First-principles data

a free-standing (010) film of 6 cation layers cut from polar orthorhombic (Pca21) Hf0.5Zr0.5O2, polar axis c, Hf and Zr in alternate planes, 2×1 cell, bare, doped with 2 Gd for Hf and 1 O vacancy per 53 Å² cell, dopants in the second cation layer by r²SCAN+rVV10 (remark: not checked against measurements; includes a move of the O vacancy to the surface) => average change in bond vectors upon doping, cation layer 1 counted from the surface near the dopants 0.58 Å, average change in bond vectors upon doping, cation layer 2 counted from the surface near the dopants 0.68 Å, average change in bond vectors upon doping, cation layer 3 counted from the surface near the dopants 0.38 Å, average change in bond vectors upon doping, cation layer 4 counted from the surface near the dopants 0.10 Å, average change in bond vectors upon doping, cation layer 5 counted from the surface near the dopants 0.03 Å, average change in bond vectors upon doping, cation layer 6 counted from the surface near the dopants 0.01 Å